DFT-LDA predicts that a S atom occupying a N lattice site (site 3 of 3) in AlB3N3As (space group Pm) (1 of 12 replaced) has a D(E) averaged from about 0.4 eV below to about 0.4 eV above EF of 0.184 states/eV per atom.
rMS-RPBEl predicts that a neutral Ir vacancy in Ti2Ir2Sn (space group P4/mbm) (30-atom cell) has a D(E) averaged from about 0.4 eV below to about 0.4 eV above EF of 0.504 states/eV per atom.
r²SCAN predicts that a Sb atom occupying a P lattice site (6-fold site) in SrHfP2 (space group R3m) (1 of 14 replaced) has a substitutional energy of 1.49 eV.
HSE predicts that the (1 0 0) surface of VZnGa2 (space group I-4m2) (9.1 Å slab) has a D(E) averaged from about 0.2 eV below to about 0.2 eV above EF of 0.264 states/eV per atom, a spin polarisation near the Fermi level of -81.54 % and a maximum local spin moment of 2.296 μB.
r²SCAN gives a vanadium atom occupying an Ir lattice site (site 2 of 2) in TaIr (space group Pmma) (V doping level: 8.33%) a cell length a of 13.83 Å, a b lattice parameter of 2.904 Å, a unit cell dimension c of 4.783 Å, a mean dopant–neighbour distance over the 12 closest atoms of 2.860 Å and a relative change in volume per atom of 0.326 %.
HISS predicts that Ca substituting for Mg (next to 2 Ir, 5 La, 4 Mg and 1 Rh) in Mg4La2IrRh (space group Amm2) (1 in 12) has a D(E) averaged from about 0.4 eV below to about 0.4 eV above EF of 0.500 states/eV per atom.
r²SCAN predicts that TiPtSi2 (space group Pmn21) has a cell length a of 3.992 Å, a b lattice parameter of 5.655 Å and a unit cell dimension c of 5.089 Å.
PET-MAD-S 1.6 (machine-learned potential) predicts that the (11-20) surface of B4PAsSb2 (space group R3m) (7.0 Å film) has a surface energy per unit area of 1.32 J m⁻².
HSE predicts that the (0 0 1) surface of Sc4O5 (space group I4/m) (4.3 Å slab) has a calculated smallest direct gap of 0.495 eV.
BEEF-vdW gives the (1 1 0) surface of CaBi (space group P4/mmm) (7.9 Å slab) (remark: doubtful) a D(E) averaged from about 0.2 eV below to about 0.2 eV above EF of 0.910 states/eV per atom.
MACE-MPA-0 (machine-learned potential) predicts that a Cd atom occupying an Al lattice site (4-fold site) in Ba5InAl5 (space group P-6m2) (1 of 15 replaced) has a substitutional energy of 0.12 eV.
r²SCAN gives CaMgAg4In2 (space group C2/m) a D(E) averaged from about 0.4 eV below to about 0.4 eV above EF of 0.324 states/eV per atom.
PET-OMat-S+D3(BJ) (machine-learned potential) predicts that VS2N3Cl2 (space group P-1) has a heat of formation of -0.41 eV/atom.
PBE0@PBE gives the (1 1 0) surface of HfSiO4 (space group I41/amd) (4.6 Å slab) a calculated bandgap energy of 6.55 eV. Measurements on bulk HfSiO4 (amorphous) find a band gap of 6.0 eV.
r2SCAN+D4 gives P2S3 (space group Pnma) a calculated bandgap energy of 0.89 eV.
DFT-LDA predicts that Zr2IrZn (space group P21/m) has a D(E) averaged from about 0.2 eV below to about 0.2 eV above EF of 0.516 states/eV per atom.
HSE06+D3(BJ) gives a sheet of HBiSe2O6 (space group Cmc21) (2 layers) a calculated bandgap energy of 4.23 eV.
SCAN+rVV10 predicts that a neutral B vacancy in HfRh3B (space group Pm-3m) (35 atoms per supercell) (remark: doubtful) has a cell spin magnetic moment of 0.484 μB and a maximum local spin moment of 0.035 μB.
optB88-vdW gives Co substituting for Ta in LaTaO4 (space group Cmc21) (1 in 4) a cell spin magnetic moment of 2 μB and a maximum local spin moment of 1.197 μB.
r2SCAN+D4 predicts that the (1 1 1) surface of ceria (CeO2) (9.3 Å slab) has a surface energy per unit area of 0.99 J m⁻². Measurements on CeO2 (Fm-3m) find a mean surface energy of 0.86 J/m² (surface enthalpy, hydrated surface, averaged over facets, calorimetry on nanoparticles).
LAK gives V3Zn2N (space group P4132) a calculated energy gap between occupied and unoccupied states of 0.000 eV.
vdW-DF3-opt1 gives the (1 0 0) surface of RhCu3 (space group I4/mmm) (3.7 Å slab) a work function Φ of 5.09 eV.
HSE gives a neutral Ga vacancy (site 1 of 3) in In5Ga3As8 (space group Pm) (32-atom cell) a calculated maximum gap around the Fermi energy of 0.391 eV and a calculated energy gap between occupied and unoccupied states of 0.000 eV.
GGA-PBEsol gives a neutral H interstitial in Si9C (space group I-4) (30-atom cell, Si-rich) a formation energy E_f of 1.34 eV.
HISS gives a neutral Zn vacancy (4-fold site) in CdSn3Zn2O6 (space group Pm) (24 atoms per supercell) a calculated maximum gap around the Fermi energy of 1.458 eV and a calculated energy gap between occupied and unoccupied states of 1.458 eV.
GGA-PBEsol predicts that the (0001) surface of Fe2Al (space group P-3m1) (10.2 Å slab) has a D(E) averaged from about 0.2 eV below to about 0.2 eV above EF of 0.564 states/eV per atom, a spin polarisation near the Fermi level of -18.69 %, a maximum local spin moment of 2.385 μB, a magnetocrystalline anisotropy energy (positive for an easy axis) of -0.047 meV per atom and an orbital part of the moment on the most strongly magnetic element of 0.052 μB.
r²SCAN predicts that a neutral Ti vacancy in MnTiF6 (space group R-3) (32-atom cell, μi = μi(pure element)) (remark: doubtful) has a formation energy E_f of 12.32 eV.
GGA-PBEsol gives a W atom occupying a Cr lattice site in CrMn2Ni (space group P4/mmm) (1 of 8 replaced) (remark: doubtful) a D(E) averaged from about 0.4 eV below to about 0.4 eV above EF of 1.018 states/eV per atom, a cell spin magnetic moment of 33.78 μB and a maximum local spin moment of 2.492 μB.
GGA-PBEsol predicts that Fr2Se3 (space group Cmc21) has a heat of formation of -0.77 eV/atom.
PET-OMat-S (machine-learned potential) gives the (1 0 0) surface of Zn3SSeTe (space group Imm2) (4.0 Å slab) a surface energy per unit area of 0.21 J m⁻².
vdW-DF-C09 predicts that a Mn atom occupying a Ta lattice site in wolframite-type ScTaO4 (1 of 8 replaced) has a cell spin magnetic moment of 2 μB and a maximum local spin moment of 1.883 μB.
HSE predicts that the (1 1 0) surface of CsNa2Bi (space group Fm-3m) (8.6 Å slab) has an E_vac − E_CBM of 2.85 eV.